When the reaction O-H* + Hf(OiPr)4 → O-Hf(OiPr)3* + iPrOH (Hf(OiPr)4 = tetraisopropoxohafnium) at a full inhibitor layer of (dimethylamino)trimethylsilane (bound by SiMe3(NMe2) + H* → SiC3H9* + C2H7N; 2.5 per nm²), less one molecule per cell, on a-HfO2 with an OH site density of 6.7 sites/nm² (1.19 nm² cell) is calculated with r2SCAN+rVV10 (remark: one patch of a glass that a learned potential made), the Bader charge of the reacting Hf atom at the transition state is 2.67 e.